Simulation summary

crystal; space group; theory; modulus of rigidity [GPa]; Young's modulus E [GPa]; measured
In2SbSe2; C2/m, monoclinic; r2SCAN+rVV10; 19; 48; -
B2O3; I4/mcm, tetragonal; DFT (r2SCAN); 23; 54; B2O3 (amorphous): shear modulus = 7 GPa, Young's modulus = 17 GPa
SrLi2GeS4; I-42m, tetragonal; DFT (r2SCAN); 25; 64; -
ZnFe4Sc; P6_3mc, hexagonal; DFT (r2SCAN); 63; 162; -